We ran SevenNet-0 (machine-learned potential) on MgRuO₄ [Pnc2] (-0.8% isotropic strain within the (001) plane) and found that its min. optical phonon freq. at Γ (imag. as negative) is 131.1 cm⁻¹.